Compound & Space group & System & Method & Remark & Result \\
\hline
Cs2SrMgBi2 & P21/m & - & r²SCAN+rVV10 & - & volume 40.1 Å³ per atom \\
Cr1 Li3 Ni4 O8 & C2/m, no. 12 & - & r2SCAN & - & largest atomic moment 2.11 μB; magnetisation 0.42 T; size of the spin polarisation at Fermi level 100 %; lead of parallel spins over the best other order -52 meV per magnetic atom \\
Pd2PbBi & P-6m2 & - & r2SCAN & - & energy above competing phases 2 meV/atom; states at Fermi level 0.50 per eV per atom \\
Ac1 Mn1 Si1 & P4/nmm, no. 129 & - & r2SCAN & - & magnetisation μ0M in r2SCAN 0.00 T \\
Pb2 Rh3 Tl4 & I4/mcm, no. 140 & - & r2SCAN & - & net magnetic moment 0.00 μB per atom \\
Br12 Co3 Mo2 & P31m, no. 157 & - & r²SCAN+U+rVV10 & - & largest atomic moment 2.67 μB; magnetisation 0.23 T; lead of parallel spins over the best other order -4 meV per magnetic atom \\
Cr(IO3)3 & P63 & - & r2SCAN & the magnetic order is undecided & net magnetic moment 0.23 μB per atom \\
Br1 F5 & I4, no. 79 & - & r²SCAN+rVV10 & - & net magnetic moment 0.00 μB per atom \\
Ca3 F22 Ti4 & P2, no. 3 & - & r²SCAN+U & - & net magnetic moment 0.00 μB per atom \\
H6 Ru1 Sr2 & Fm$\bar{3}$m, no. 225 & - & PBE & - & calculated band gap 2.19 eV \\
B6 Cr1 W2 & Cmcm, no. 63 & - & r2SCAN & - & formation energy -0.27 eV per atom \\
YbNiH3 & Pm-3m & - & r2SCAN & - & calculated band gap 0.00 eV \\
Ba2 Hg1 & P4/mmm, no. 123 & - & r2SCAN & - & density 5.76 g/cm³; energy above competing phases 29 meV/atom; cohesive energy 1.92 eV/atom; states at Fermi level 0.88 per eV per atom \\
Ga2 Sn1 Te3 & R3m, no. 160 & - & r²SCAN+rVV10 & - & volume 32.5 Å³ per atom \\
Ge1 Te3 Tl2 & P2$_1$/c, no. 14 & - & HSE06 & - & calculated least direct gap 0.81 eV \\
Li1 O6 Ru1 W1 & P$\bar{4}$2$_1$m, no. 113 & transition: Néel & r²SCAN+U fit to orders & - & Curie-Weiss temperature by the fit to orders -816 K; magnon bandwidth by the fit to orders 64 meV; magnon speed by the fit to orders 16.5 km/s \\
NaCo3CrS5 & R-3m & - & r2SCAN & - & largest atomic moment 2.75 μB; magnetisation 0.00 T; lead of parallel spins over the best other order -117 meV per magnetic atom \\
Li2 O2 Zn1 & P2$_1$/c, no. 14 & - & r2SCAN & - & energy above competing phases 44 meV/atom \\
B2 Ca1 O6 Si1 & I$\bar{4}$2d, no. 122 & - & PBE & - & density 2.79 g/cm³; energy above competing phases 102 meV/atom; cohesive energy 6.41 eV/atom \\
Mn3 P2 S2 Sr2 & P4/nmm, no. 129 & - & r²SCAN+rVV10 & - & calculated band gap 0.00 eV \\
Bi2 K2 Pt1 & Cmcm, no. 63 & - & r²SCAN+rVV10 & - & net magnetic moment 0.00 μB per atom \\
Ge1 Pt1 Te1 & P2$_1$/c, no. 14 & - & r²SCAN+rVV10 & - & density 10.24 g/cm³; cohesive energy 4.72 eV/atom; states at Fermi level 0.055 per eV per atom \\
Ce3ThO8 & Cmmm & - & r2SCAN & - & formation energy -3.83 eV per atom \\
B4 Fe2 Ta1 V3 & Amm2, no. 38 & - & r2SCAN & - & largest atomic moment 2.11 μB; magnetisation 0.00 T; size of the spin polarisation at Fermi level 0.0 %; lead of parallel spins over the best other order -47 meV per magnetic atom \\